W on Ga's site with added H near the interface of amorphous SiO2 on amorphous InGaZnO4, 6.1 Å into the amorphous InGaZnO4 from interface 1 by DFT-r2SCAN (remark: one site in one model; shallow levels aren't counted; the passivant doesn't stay bonded at the defect; includes a wider rearrangement of the stack) => lowest-formation-energy charge state across the whole amorphous InGaZnO4 band gap 4 e
V_O near the a-HfO2/a-InGaZnO4 interface, at a depth of 6.4 Å in amorphous InGaZnO4 from interface 1, with 1 Ga, 2 In and 1 Zn nearest neighbors by HISS (remark: one site in one model; shallow levels aren't counted; the defect moves or rebonds away from this site; a lower structure may be missing) => lowest-formation-energy charge state across the whole amorphous InGaZnO4 band gap 2 e
O vacancy decorated with 2 F atoms near the amorphous Al2O3/amorphous InGaZnO4 interface, in the amorphous InGaZnO4, 6.6 Å away from interface 2 by DFT-r2SCAN (remark: one site in one model; shallow levels aren't counted) => lowest-formation-energy charge state across the whole amorphous InGaZnO4 band gap 0.00 e